## yttrium palladium bromide Y₆PdBr₁₀ [P1̄, triclinic]
r2SCAN+rVV10 with independent particles and HSE06's gap results
high-frequency dielectric constant ε_∞ in the independent-particle approximation: 7.78
spread in the absorption edge across light polarizations: 0.15 eV
maximum theoretical power conversion efficiency (PCE) of a solar absorber layer 30 nm thick: 11.4 %
absorption coefficient at 589 nm: 9.17 per μm